First-principles data

According to PBEsol (partly with r2SCAN force constants) + Boltzmann transport (3- and 4-phonon and isotope scattering), germanium (Ge) (300 K, relaxation-time approximation) (remark: the host's gap nearly or wholly closes in this functional) has a phonon mean free path at 10% cumulative thermal conductivity of 25 nm, a phonon mean free path at 50% cumulative thermal conductivity of 410 nm and a phonon mean free path at 90% cumulative thermal conductivity of 8900 nm.
At the PBEsol (partly with r2SCAN force constants) + Boltzmann transport (3- and 4-phonon and isotope scattering) level, zinc-blende GeSi (space group F-43m) (ordered model, 300 K, relaxation-time approximation) (remark: the real, disordered material conducts heat much less well) shows a phonon mean free path at 10% cumulative thermal conductivity of 63 nm, a phonon mean free path at 50% cumulative thermal conductivity of 870 nm and a phonon mean free path at 90% cumulative thermal conductivity of 5700 nm.
According to r2SCAN + Boltzmann transport (3- and 4-phonon and isotope scattering), indium mononitride (InN) (300 K, relaxation-time approximation) has a phonon mean free path at 10% cumulative thermal conductivity of 54 nm, a phonon mean free path at 50% cumulative thermal conductivity of 280 nm and a phonon mean free path at 90% cumulative thermal conductivity of 3500 nm.
At the HSE06 (partly with r2SCAN force constants) + Boltzmann transport (3- and 4-phonon and isotope scattering) level, aluminium arsenide (AlAs) (300 K, relaxation-time approximation) shows a phonon mean free path at 10% cumulative thermal conductivity of 77 nm, a phonon mean free path at 50% cumulative thermal conductivity of 370 nm and a phonon mean free path at 90% cumulative thermal conductivity of 1900 nm.
At the r2SCAN + Boltzmann transport (3- and 4-phonon and isotope scattering) level, monoclinic hafnium(IV) oxide (space group P2_1/c) (300 K, relaxation-time approximation) (remark: the host's anharmonic force constants fit less well than usual) shows a phonon mean free path at 10% cumulative thermal conductivity of 3.2 nm, a phonon mean free path at 50% cumulative thermal conductivity of 40 nm and a phonon mean free path at 90% cumulative thermal conductivity of 340 nm.
At the r2SCAN + Boltzmann transport (3- and 4-phonon and isotope scattering) level, gallium monophosphide (GaP) (300 K, relaxation-time approximation) shows a phonon mean free path at 10% cumulative thermal conductivity of 66 nm, a phonon mean free path at 50% cumulative thermal conductivity of 770 nm and a phonon mean free path at 90% cumulative thermal conductivity of 4300 nm.
According to HSE06 (partly with r2SCAN force constants) + Boltzmann transport (3- and 4-phonon and isotope scattering), rutile tin(IV) oxide (300 K, relaxation-time approximation) has a phonon mean free path at 10% cumulative thermal conductivity of 13 nm, a phonon mean free path at 50% cumulative thermal conductivity of 83 nm and a phonon mean free path at 90% cumulative thermal conductivity of 1400 nm.
At the PBEsol (partly with r2SCAN force constants) + Boltzmann transport (3- and 4-phonon and isotope scattering) level, cadmium(II) telluride (CdTe) (300 K, relaxation-time approximation) shows a phonon mean free path at 10% cumulative thermal conductivity of 8.1 nm, a phonon mean free path at 50% cumulative thermal conductivity of 180 nm and a phonon mean free path at 90% cumulative thermal conductivity of 1500 nm.
At the PBEsol (partly with r2SCAN force constants) + Boltzmann transport (3- and 4-phonon and isotope scattering) level, rutile germanium(IV) oxide (300 K, relaxation-time approximation) shows a phonon mean free path at 10% cumulative thermal conductivity of 8.9 nm, a phonon mean free path at 50% cumulative thermal conductivity of 58 nm and a phonon mean free path at 90% cumulative thermal conductivity of 850 nm.